When hexagonal Ga3RhSi2Y3 (P-62m) is calculated with r2SCAN meta-GGA, the dNN(Rh–Ga) is 2.66 angstrom, the dNN(Ga–Si) is 2.68 angstrom and the dNN(Y–Rh) is 2.84 angstrom.

When rhombohedral Cl8SnV3 (R-3m) is calculated with r²SCAN+U+rVV10, the dNN(V–Cl) is 2.51 angstrom and the dNN(Sn–Cl) is 2.78 angstrom.

We ran r2SCAN meta-GGA on tetragonal BaCu2P2 (I4/mmm) and found that its NN P–P separation is 2.44 angstrom, its dNN(Cu–P) is 2.47 angstrom and its dNN(Ba–Cu) is 3.24 angstrom.

We ran r2SCAN meta-GGA on Rh2SiSb (P21/m) and found that its dNN(Rh–Si) is 2.38 angstrom and its dNN(Rh–Sb) is 2.63 angstrom.

We ran r²SCAN+U on orthorhombic Mn2O5P (Pnnm) and found that its dNN(P–O) is 1.53 angstrom and its dNN(Mn–O) is 1.85 angstrom.

When orthorhombic Hf3Mg2Zn2 (Cmmm) is calculated with r2SCAN meta-GGA, the dNN(Mg–Zn) is 2.82 angstrom, the dNN(Hf–Zn) is 2.92 angstrom and the NN Hf–Hf separation is 3.10 angstrom.

When C20H8CoN6S8 (P-1) is calculated with r²SCAN+rVV10, the dNN(C–H) is 1.08 angstrom, the dNN(C–N) is 1.16 angstrom, the NN C–C separation is 1.38 angstrom, the dNN(N–S) is 1.61 angstrom, the dNN(C–S) is 1.72 angstrom and the dNN(Co–S) is 2.16 angstrom.

We ran r²SCAN+U on Mg14CoCrO16 (Pmmm) and found that its dNN(Cr–O) is 1.99 angstrom, its dNN(Mg–O) is 2.03 angstrom and its dNN(Co–O) is 2.11 angstrom.

When tetragonal AgMoPt2 (P4/mmm) is calculated with r2SCAN meta-GGA, the dNN(Mo–Pt) is 2.72 angstrom and the NN Ag–Ag separation is 2.80 angstrom.

We ran r²SCAN+U on monoclinic Ac2CoCuO6 (C2/m) and found that its dNN(Co–O) is 1.89 angstrom, its dNN(Cu–O) is 1.98 angstrom and its dNN(Ac–O) is 2.67 angstrom.

When triclinic CoFe4Ni7 (P-1) is calculated with r2SCAN meta-GGA, the dNN(Fe–Co) is 2.44 angstrom, the dNN(Fe–Ni) is 2.45 angstrom and the NN Ni–Ni separation is 2.46 angstrom.

We ran r2SCAN meta-GGA on tetragonal FeMn2N2 (I4/mmm) and found that its dNN(Fe–N) is 1.88 angstrom and its dNN(Mn–N) is 2.08 angstrom.

When triclinic CeNaP2S6 (P-1) is calculated with r2SCAN meta-GGA, the dNN(P–S) is 2.01 angstrom, the dNN(Na–S) is 2.86 angstrom and the dNN(Ce–S) is 2.91 angstrom.

We ran r2SCAN meta-GGA on orthorhombic AlLa2NaS5 (Cmc21) and found that its dNN(Al–S) is 2.24 angstrom, its dNN(Na–S) is 2.70 angstrom and its dNN(La–S) is 2.83 angstrom.

We ran r²SCAN+rVV10 on tetragonal ORb2Sb2Sc2 (I4/mmm) and found that its dNN(Sc–O) is 2.25 angstrom, its dNN(Sc–Sb) is 3.00 angstrom and its dNN(Rb–O) is 3.43 angstrom.

We ran r2SCAN meta-GGA on Mg12Au2Ga5 (C2/m) and found that its dNN(Mg–Au) is 2.66 angstrom, its NN Ga–Ga separation is 2.73 angstrom, its dNN(Au–Ga) is 2.74 angstrom and its dNN(Mg–Ga) is 2.76 angstrom.

We ran r²SCAN+rVV10 on orthorhombic Ba3FeS5 (Pnma) and found that its dNN(Fe–S) is 2.17 angstrom and its dNN(Ba–S) is 3.06 angstrom.

When orthorhombic Ag5CuY6 (Immm) is calculated with r2SCAN meta-GGA, the dNN(Y–Cu) is 3.06 angstrom and the dNN(Y–Ag) is 3.09 angstrom.

We ran r2SCAN meta-GGA on orthorhombic AlOSc3 (Cmmm) and found that its dNN(Sc–O) is 2.14 angstrom and its dNN(Sc–Al) is 3.07 angstrom.

When orthorhombic Au3SiY2 (Pmm2) is calculated with r2SCAN meta-GGA, the dNN(Au–Si) is 2.48 angstrom, the NN Au–Au separation is 2.73 angstrom and the dNN(Y–Au) is 3.04 angstrom.

We ran r2SCAN meta-GGA on La2Rh3AuGa4 (P-4m2) and found that its dNN(Rh–Ga) is 2.50 angstrom, its dNN(Au–Ga) is 2.56 angstrom and its dNN(La–Ga) is 3.29 angstrom.

When Ba2Cu5Zn12 (R-3m) is calculated with r2SCAN meta-GGA, the dNN(Cu–Zn) is 2.52 angstrom, the NN Cu–Cu separation is 2.56 angstrom and the dNN(Ba–Zn) is 3.27 angstrom.

We ran r2SCAN meta-GGA on orthorhombic GeLi2MgSe4 (Pmn21) and found that its dNN(Ge–Se) is 2.36 angstrom, its dNN(Li–Se) is 2.51 angstrom and its dNN(Mg–Se) is 2.56 angstrom.

We ran r²SCAN+rVV10 on monoclinic Cl6LiRu (C2/m) and found that its dNN(Ru–Cl) is 2.28 angstrom and its dNN(Li–Cl) is 2.44 angstrom.